{"compound": "As2FeAlO6", "space_group": "R3m", "system": "neutral As-on-Fe antisite, 40-atom cell", "method": "PBEsol", "average nearest-neighbor outward relaxation at the defect site [Å]": 0.043, "maximum displacement of a host atom from its unrelaxed position [Å]": 0.099}
{"compound": "As4HfMo(010) surface", "space_group": "Cm", "system": "5.0 Å film", "method": "RPBE", "remark": "doubtful: it includes the strain energy of another functional's geometry", "surface energy γ [J/m²]": 1.33}
{"compound": "La2OS2", "space_group": "Pnma", "system": "(010) surface, 4.1 Å film", "method": "PBEsol", "ionisation energy [eV]": 5.25}
{"compound": "GeNiPtSi(100) surface", "space_group": "Pmn21", "system": "5.3 Å film", "method": "PBEsol", "mean nearest-neighbor separation [Å]": 2.328, "slab thickness between the outermost nuclei [Å]": 3.539, "shortest interatomic contact [Å]": 2.278}
{"compound": "Ba2ZrTiO6", "space_group": "Fm-3m", "method": "PBE+rVV10L+U", "remark": "doubtful: it includes the strain energy of another functional's geometry", "ΔE_mix vs. Pm-3m BaTiO3 and Pm-3m BaZrO3 [meV/atom]": -6.933}
{"compound": "Cu2OSe", "space_group": "P-4m2", "system": "F substituting for O, 12.5% F", "method": "PBE", "density of states N(E) averaged over approximately EF ± 0.4 eV [states/eV per atom]": 0.421}
{"compound": "rutile O2V", "space_group": "P42/mnm", "system": "neutral missing O atom, 24-atom cell", "method": "PBEsol", "density of states N(E) averaged over approximately EF ± 0.4 eV [states/eV per atom]": 0.570, "spin polarisation near the Fermi level [%]": 48.86, "largest local magnetic moment (spin contribution) [Bohr magnetons]": 1.326}
{"compound": "Br2Cl3K5", "space_group": "C2/m", "system": "substitutional S impurity at the Cl site (site 2 of 2), 11.1% S", "method": "HSE06@PBE", "calculated maximum bandgap in the neighbourhood of the Fermi energy [eV]": 2.778, "calculated energy gap between occupied and unoccupied states [eV]": 1.960, "net spin magnetization integrated over the cell [Bohr magnetons]": 1, "largest local magnetic moment (spin contribution) [Bohr magnetons]": 0.440}
{"compound": "Ga2AlAs2P", "space_group": "I-4m2", "method": "PBE", "average volume per atom [A^3/atom]": 22.7}
{"compound": "Ga4InP5", "space_group": "I-4", "method": "PBE", "remark": "doubtful: it includes the strain energy of another functional's geometry", "ΔHf [eV/atom]": -0.36}
{"compound": "BeTa2(101) surface", "space_group": "I4/mcm", "system": "9.4 Å film", "method": "revPBE", "WF [eV]": 3.60}
{"compound": "Sc4InGa3N8", "space_group": "P2/m", "method": "r2SCAN", "calculated Eg [eV]": 1.22}
{"compound": "OZn(110) surface", "space_group": "F-43m", "system": "8.1 Å film", "method": "PBEsol+D3", "surface energy γ [J/m²]": 1.60}
{"compound": "MgZnI4", "space_group": "P2/m", "system": "sheet, 2 layers", "method": "PBE+D3(BJ)", "ionisation energy [eV]": 6.16}
{"compound": "NiAs-type PdSb(10-10) surface", "system": "14.1 Å film", "method": "PBE", "WF [eV]": 4.55}
{"compound": "Cd2STe(11-20) surface", "space_group": "P3m1", "system": "6.5 Å film", "method": "LDA", "EA [eV]": 4.12}